Computed values

amorphous SiO2 with 4.1 F per nm², reaction SiMe3(NMe2) → SiMe3* + NMe2* (opening one of the surface's Si-O bonds; SiMe3(NMe2) = (dimethylamino)trimethylsilane), 1.45 nm² cell, gas at 10 Pa
functional: transition-state theory on ωB97M-V//r2SCAN+rVV10
remark: r2SCAN+rVV10 missed its lab check on sticking probabilities; an unconfirmed saddle; one patch of a glass that a learned potential made; the slab has a lower form; with estimated vibrations
Arrhenius activation energy E_a with the adsorbed state as initial state, T = 250 °C: 1.04 eV
common logarithm of the forward reaction rate coefficient (per second, from the adsorbed state) at 250 °C: 0.4
log k_b (base 10, backward reaction, s⁻¹) at 250 °C: -3.9
log10 of the reaction probability per impingement at T = 250 °C: -11.6

amorphous Si3N4 with 4.3×10¹⁴ cm⁻² NH2 and 4.3×10¹⁴ cm⁻² NH, reaction N-H* + Ru(EtCp)2 → N-Ru(EtCp)* + EtCpH (Ru(EtCp)2 = bis(ethylcyclopentadienyl)ruthenium) at a full inhibitor layer of trichloro(propyl)silane (bound by Si(nPr)Cl3 + H* → SiC3H7Cl2* + HCl; 2.6 per nm²), cell footprint 1.16 nm², gas pressure set to 10 Pa
functional: transition-state theory on rev-vdW-DF2//r2SCAN+rVV10
remark: not checked against measurements; a higher saddle may lie on the way; its edge-sharing tetrahedra may be unusually reactive; one patch of a glass that a learned potential made; the slab has a lower form; with estimated vibrations
Arrhenius activation energy E_a with the adsorbed state as initial state, T = 250 °C: 4.01 eV
common logarithm of the forward reaction rate coefficient (per second, from the adsorbed state) at 250 °C: -25.7
log k_b (base 10, backward reaction, s⁻¹) at 250 °C: 2.8
log10 of the reaction probability per impingement at T = 250 °C: -37.2

clean (0001) facet of Ru, reaction [C4H9S]* + AlMe3 → Me* + [C4H9S]AlMe2 (AlMe3 = trimethylaluminium) at a full inhibitor layer of butanethiol (bound by BuSH → C4H9S* + ½ H2; 5.7 per nm²), cell footprint 1.57 nm², gas pressure set to 10 Pa
functional: transition-state theory on rev-vdW-DF2//r2SCAN+rVV10
remark: not checked against measurements; from a constrained structure, not a true saddle; the top may be a constrained point on the way into the layer; with estimated vibrations
Arrhenius activation energy E_a with the adsorbed state as initial state, T = 250 °C: 2.15 eV
common logarithm of the forward reaction rate coefficient (per second, from the adsorbed state) at 250 °C: -8.7
log k_b (base 10, backward reaction, s⁻¹) at 250 °C: 8.2
log10 of the reaction probability per impingement at T = 250 °C: -22.2

clean (110) facet of W, reaction Zr(NMe2)4 → C8H23N4Zr* + H* (by C-H scission; Zr(NMe2)4 = tetrakis(dimethylamido)zirconium) at a full inhibitor layer of acetic acid (bound by AcOH → C2H3O2* + ½ H2; 7.4 per nm²), cell footprint 1.48 nm², gas pressure set to 10 Pa
functional: transition-state theory on r2SCAN+rVV10
remark: not checked against measurements; the inhibitors move aside, over an unknown barrier; with estimated vibrations
Arrhenius activation energy E_a with the adsorbed state as initial state, T = 250 °C: 2.40 eV
log10 of the first-order pre-exponential factor for reaction of the adsorbed species in s⁻¹ at 250 °C: 8.0
common logarithm of the forward reaction rate coefficient (per second, from the adsorbed state) at 250 °C: -15.1
log k_b (base 10, backward reaction, s⁻¹) at 250 °C: 2.1
log10 of the reaction probability per impingement at T = 250 °C: -29.3

amorphous Al2O3 with 7.2 OH/nm², reaction PH3 → PH2* + H* (with the H going to the surface's O), cell footprint 1.11 nm², gas pressure set to 10 Pa
functional: transition-state theory on rev-vdW-DF2//r2SCAN+rVV10
remark: this method missed its lab check on sticking probabilities; includes a surface proton's move; one patch of a glass that a learned potential made; other bonds change too; the slab has a lower form
Arrhenius activation energy E_a with the adsorbed state as initial state, T = 250 °C: 1.25 eV
common logarithm of the forward reaction rate coefficient (per second, from the adsorbed state) at 250 °C: 0.2
log10 of the forward rate per site in s⁻¹ at 250 °C, ignoring the reverse reaction: -7.0

pristine TiN(100), reaction [CH3O]* + Mo(NtBu)2(NMe2)2 → NMe2* + [CH3O]Mo(NtBu)2(NMe2) (Mo(NtBu)2(NMe2)2 = bis(tert-butylimido)bis(dimethylamido)molybdenum) at a full inhibitor layer of trimethoxy(propyl)silane (bound by Si(nPr)(OMe)3 → SiC5H13O2* + CH3O*; 1.7 per nm²), cell footprint 1.78 nm², gas pressure set to 10 Pa
functional: transition-state theory on rev-vdW-DF2//r2SCAN+rVV10
remark: not checked against measurements; a higher saddle may lie on the way; an unconfirmed saddle; its electronic state is in doubt; with estimated vibrations
Arrhenius activation energy E_a with the adsorbed state as initial state, T = 250 °C: 1.94 eV
common logarithm of the forward reaction rate coefficient (per second, from the adsorbed state) at 250 °C: -10.1

amorphous HfO2 with 6.7 OH/nm², reaction [C5H9O2]* + Hf(NMe2)4 → NMe2* + [C5H9O2]Hf(NMe2)3* (Hf(NMe2)4 = tetrakis(dimethylamido)hafnium) at a full inhibitor layer of pivalic acid (bound by tBuCOOH + OH* → C5H9O2* + H2O; 3.3 per nm²), cell footprint 1.19 nm², gas pressure set to 10 Pa
functional: transition-state theory on optB88-vdW//r2SCAN+rVV10
remark: not checked against measurements; a higher saddle may lie on the way; an unconfirmed saddle; one patch of a glass that a learned potential made; with estimated vibrations
Arrhenius activation energy E_a with the adsorbed state as initial state, T = 250 °C: 2.07 eV
common logarithm of the forward reaction rate coefficient (per second, from the adsorbed state) at 250 °C: -12.5
log10 of the forward rate per site in s⁻¹ at 250 °C, ignoring the reverse reaction: -20.2